{"formula": "zinc-blende SiGe", "sg": "F-43m", "case": "(110) surface, 5.9 Å film, hydrogen-capped", "xc": "HSE", "ionization energy [eV]": 5.2}
{"formula": "In3PAsSb", "sg": "Imm2", "case": "(100) surface, 8.7 Å film", "xc": "GGA-PBEsol", "ionization energy [eV]": 4.7}
{"formula": "zinc-blende mercuric telluride(110) slab", "case": "film 14.1 angstroms in thickness", "xc": "RPBE+D3(BJ)", "ionization energy [eV]": 4.6, "experiment": "HgTe (F-43m): ionisation energy 5.5 eV (photoelectric threshold)"}
{"formula": "Janus SnSSe", "sg": "P3m1", "case": "sheet, 3 layers", "xc": "HSE06@PBE", "remark": "doubtful", "ionization energy [eV]": 6.1}
{"formula": "chalcopyrite BeSiAs2(110) slab", "sg": "I-42d", "case": "film 15.1 angstroms in thickness", "xc": "HSE06@PBE", "ionization energy [eV]": 5.5}
{"formula": "2H-MoTe2", "sg": "P63/mmc", "case": "sheet, 2 layers", "xc": "HSE03", "ionization energy [eV]": 5.1, "experiment": "MoTe2 (P63/mmc): ionisation energy 4.9 eV ((0001) face, photoemission)"}
{"formula": "AgCuO(100) slab", "sg": "P4_322", "case": "film 8.8 angstroms in thickness", "xc": "HSEsol", "ionization energy [eV]": 6.2}
{"formula": "BAlN2(100) slab", "sg": "Pmn2_1", "case": "film 4.2 angstroms in thickness", "xc": "PBE0@PBE", "ionization energy [eV]": 6.5}
{"formula": "PbAs2O6(11-20) slab", "sg": "P-31m", "case": "film 7.5 angstroms in thickness", "xc": "GGA-PBE", "ionization energy [eV]": 7.3}
{"formula": "MnBi2Se2Te2", "sg": "R-3m", "case": "2D slab, layer number N = 1", "xc": "GGA-PBE", "ionization energy [eV]": 5.0}
{"formula": "Sn2S3Se", "case": "neutral Se-on-S antisite (site 1 of 3) in a sheet, 36-atom cell", "xc": "r2SCAN+D3(BJ)-ATM", "ionization energy [eV]": 6.5}
{"formula": "HgCd2S2Se(11-20) slab", "sg": "P3m1", "case": "film 8.4 angstroms in thickness", "xc": "HSE", "ionization energy [eV]": 6.3}